First-principles data

CuMgInTe₃ (C222₁) by r2SCAN+rVV10 => ρ_calc 5.23 g/cm3, decomposition energy (negative if stable) 17 meV/atom, cohesion energy 3.23 eV per atom
defect chalcopyrite HgGa₂Se₄ by a thermal average over PBEsol's bands (fitted to HSE06's) => electron conductivity effective mass (HSE06) 0.159 m0
Nd₃BiO₄Cl₄ (Pmm2) by Boltzmann equation in r2SCAN => relative coherence contribution to the lattice thermal conductivity at 300 K (BTE, r2SCAN) 6.40 %, lattice thermal conductivity anisotropy ratio κ_max/κ_min at 300 K (BTE, r2SCAN) 4.86, worst-direction phonon thermal conductivity kph at 300 K (Boltzmann transport, r2SCAN) 1.22 W/(m·K), average frequency-normalised phonon broadening at 300 K at the r2SCAN level 1.8 %, isotropic average of the lattice thermal conductivity tensor at 300 K (Boltzmann transport, r2SCAN meta-GGA) 3.79 W/(m·K)
CuAlTe₂ (I4̄2d) by r2SCAN => shear modulus of elasticity 27 GPa, modulus of elasticity 70 GPa
Ba2NiRuO6 (P63/mmc) by r2SCAN, with independent particles => k (film, λ = 193 nm) 0.71, Re(ñ) of the film at 193 nm 1.72, thickness giving an optical density (OD) of 3 at a wavelength of 193 nm 149 nm
KInO₂ (R3̄m) by r2SCANh => formation energy per atom -1.8 eV per atom
SmMn₆Sn₄Ge₂ (P6/mmm) by r2SCAN => atomic volume 18 A^3/atom
Ni3S2 (R32), (01-12) surface, no spin by r2SCAN => surface energy 1.0 J m-2
baddeleyite (ZrO₂) by HSE06 with independent particles, at 248 nm => optical birefringence at λ = 248 nm calculated from HSE06 bands (provided ħω is below the direct bandgap) 0.149, refractive index n at 248 nm from the HSE06 band structure (below the direct band gap) 2.38
orthorhombic MgSiN₂ (Pna2₁) by AMSET without the carriers' screening of phonons (r2SCAN's bands fitted to HSE06's, with spin-orbit coupling) => polar optical phonon (POP) fraction of intrinsic hole scattering at 900 K 86 %, ratio of the maximum p-type power factor along the best axis to the worst-axis power factor at the same carrier concentration (AMSET, 900 K) 4.0, maximum p-type power factor along the best axis at 900 K from AMSET 10.5 μW/(cm K²), AMSET-predicted p-type electrical conductivity at a carrier density of 10¹⁹ cm⁻³ and T = 900 K 3 S/cm, μh (p = 10¹⁹ cm⁻³, 900 K, AMSET) 2 cm2/V·s
Ca₃Ga₂Sn₂GeO₁₂ (I4₁/acd) by HSE06 => calculated energy band gap 4.5 eV
TiMo(PO₄)₃ (R3̄) by r2SCAN => formation energy per atom -2.5 eV per atom
BaIn2Sb4 (Pnma) by AMSET without the carriers' screening of phonons (r2SCAN's bands fitted to HSE06's, with spin-orbit coupling) => p-type carrier mobility at 600 K computed with AMSET 49 cm2/V·s, peak thermoelectric power factor (PF) for holes calculated with AMSET at 600 K 5.1 μW/(cm K²), Seebeck coefficient calculated with AMSET at 600 K and a hole concentration of 10¹⁹ cm⁻³ 249 uV/K, ZT_max (p-type, T = 600 K, κph assumed) 0.25, AMSET hole mobility along the second-best axis at 600 K 52 cm2/V·s, polar optical phonon scattering rate of holes in the pure crystal at 600 K 69.1 per ps
anti-Ruddlesden-Popper Sr₄P₂O (I4/mmm) by HSE06 => calculated energy band gap 1.9 eV
ordered Bi₂Se₂.₅S₀.₅ (C2/m) by TASK => calculated min. direct gap minus Eg (TASK mGGA) 0.23 eV
CaPtSn (Pnma) by r2SCAN => net magnetization 0.0 μ_B/atom
Ba₅Ga₂Bi (I4/mcm), (001) slab by r2SCAN => work function φ 3.0 eV
CuNpTe₂ (P2₁/c) by r2SCAN => formation energy per atom -0.9 eV per atom
Lu₂TeO₆ (P4₂/mnm) by HSE06 => calculated direct band gap 4.61 eV
BaMg5P4 (P-3m1), carriers: holes, per-atom: 0.1 by r2SCAN => r2SCAN superconducting transition temperature at a doping of 0.1 holes per atom 0.0 K, Tc (anisotropic, r2SCAN, 0.1 holes/atom) 0.0 K, electron-phonon coupling strength calculated with r2SCAN at a hole concentration of 0.1 per atom 0.28, logarithmic average frequency of the Eliashberg function α²F(ω) from r2SCAN with 0.1 doped holes per atom 17.2 meV
Cs3BiO3 (P213) by G0W0@r2SCAN => calculated G0W0 direct quasiparticle gap 5.17 eV
RbV(HPO₃)₂ (Cmc2₁) by r2SCAN+U => atomic volume 13 A^3/atom
LaFeSi (P4/nmm), gap: HSE06, wavelength: 365, period: 100, width: 30, height: 150 by Meep, on r2SCAN => WGP extinction ratio at 365 nm 32.9 dB, WGP transmittance at 365 nm 64 %
Sr₃Ta₄O₁₂ (Im3̄) by r2SCAN => net magnetization 0.0 μ_B/atom